Calculated properties

Crystal & Space group & Case & Theory & Remark & Result \\
\hline
monoclinic Al$_{5}$In$_{4}$Be$_{4}$LiSi$_{6}$N$_{20}$ & No. 7 & - & DFT (r2SCAN) & - & shear modulus 122 GPa; elastic modulus (E) 304 GPa \\
monoclinic intermetallic Sc$_{4}$Fe$_{3}$CuSn$_{4}$ & No. 6 & - & DFT (r2SCAN) & - & formation energy from the elements -0.38 eV per atom \\
tetragonal ScFe$_{2}$SrAsO$_{3}$ (001) surface & No. 107 & - & DFT (r2SCAN) & may be polar & surface energy γ 1.09 J/m2 \\
orthorhombic nickel vanadium oxide Ni$_{2}$V$_{2}$O$_{7}$ & No. 43 & - & r2SCAN+U & - & total magnetic moment per atom 0.00 μ_B/atom \\
T′-phase CuLa$_{2}$O$_{4}$ (103) surface & - & - & DFT (r2SCAN) & - & ionisation energy 5.16 eV \\
Co2FeAl & Fm-3m & (110) surface & DFT (r2SCAN) & - & E$_{vac}$ − E$_{F}$ 4.77 eV \\
tetragonal barium strontium iron nitride Ba$_{2}$SrFeN$_{3}$ & No. 129 & - & DFT (r2SCAN) & - & formation energy from the elements -0.47 eV per atom \\
orthorhombic intermetallic ZrFeAl$_{4}$ & No. 67 & - & DFT (r2SCAN) & - & crystallographic density D$_{x}$ 4.53 g/cm^3; decomposition energy (negative if stable) 47 meV atom⁻¹; energy of cohesion 4.53 eV per atom; DOS at E$_{F}$ 0.42 per eV per atom \\
orthorhombic gallium germanide Ga$_{2}$Ge & No. 51 & - & DFT (r2SCAN) & - & calculated E$_{g}$ 0.00 eV \\
ScInO3 & R-3 & - & DFT (r2SCAN) & - & total magnetic moment per atom 0.00 μ_B/atom \\
AuGeSe3 & P-1 & - & r2SCAN+rVV10 & - & crystallographic density D$_{x}$ 6.25 g/cm^3; decomposition energy (negative if stable) 62 meV atom⁻¹; energy of cohesion 3.35 eV per atom \\
rhombohedral AlPO$_{3}$ & No. 146 & - & DFT (r2SCAN) & - & atomic volume 15.9 Å^3/atom \\